First-principles data

DFT (PBE) run on Ni5Pd3Si8 (space group Cm, no. 8) finished: heat of formation = -0.48 eV/atom
PBE+D3(BJ) run on VMo2TiTe8 (space group Pm, no. 6), (001) plane strained biaxially by -1.2% finished: maximum first-shell bond length around tellurium = 2.815 Å, lattice strain Δd/d_0 of the (001) planes = 0.852 %
HSE06@PBE run on tetragonal lanthanum oxychloride (space group P4/nmm, no. 129), (001) plane strained biaxially by -3% finished: theoretical band gap = 6.12 eV
r2SCAN meta-GGA run on Sn2C5Si (space group P3m1, no. 156) finished: D(E) averaged from about 0.2 eV below to about 0.2 eV above E_F = 0.220 states/eV per atom
PW91 run on VScSi2 (space group Pmma, no. 51), pressure: 2.5 GPa finished: D(E) averaged from about 0.2 eV below to about 0.2 eV above E_F = 0.877 states/eV per atom
PET-OMat-S (machine-learned potential) run on CuCo2 (space group I4/mcm, no. 140), pressure: 12 GPa finished: cell volume per atom = 11.1 A^3/atom
DFT (PBE) run on zeta′-GaAg2 finished: heat of formation = -0.05 eV/atom
AM05 run on CaF2 (space group Fm-3m), -0.5% biaxial strain in the (111) plane finished: directional harmonic mean hole mass ⟨1/m_h*⟩⁻¹ = 1.944 m_e, E_strain = 0.434 meV per atom, average in-plane stress (tensile positive) = -0.638 GPa
r2SCAN meta-GGA run on WNBr (space group P-6m2, no. 187) (remark: doubtful: it includes the strain energy of another functional's geometry) finished: heat of formation = 0.30 eV/atom
revPBE run on Sb2S2Te (space group I4/mmm, no. 139) (remark: doubtful) finished: D(E) averaged from about 0.2 eV below to about 0.2 eV above E_F = 0.138 states/eV per atom
DFT-LDA run on Ag2Li (space group P2/m, no. 10), +1.5% [010] uniaxial strain finished: lowest zone-centre optic mode frequency (negative when imaginary) = 46.90 1/cm
DFT (PBEsol) run on cubic perovskite barium ruthenate (space group Pm-3m, no. 221) finished: spin polarization around the Fermi energy = 3.43 %
DFT (PBEsol) run on AuAgTe4 (space group P2/c), -4.5% biaxial strain in the (100) plane, other dimensions held finished: average nearest-neighbor distance = 2.785 Å, shortest Ag–neighbor distance in the first coordination shell = 2.802 Å, maximum first-shell bond length around silver = 2.821 Å
PET-OMAD-S (machine-learned potential) run on ZnMo3Ta3Ge (space group R3, no. 146) finished: heat of formation = -0.14 eV/atom
r2SCAN meta-GGA run on SnVS4 (space group Cmmm, no. 65) finished: net spin moment = 0.18 Bohr magnetons per atom
HSE06@PBE run on SnSr2S4 (space group Ama2, no. 40), (010) plane strained biaxially by +2.4% finished: theoretical band gap = 3.39 eV